Simulation summary

r2SCAN gives benitoite-type TlGe<sub>3</sub>TaO<sub>9</sub> a mean on site force constant (Tl) of 20 N/m, a mean on site force constant (Ge) of 596 N/m, a mean on site force constant (Ta) of 517 N/m and a mean on site force constant (O) of 282 N/m.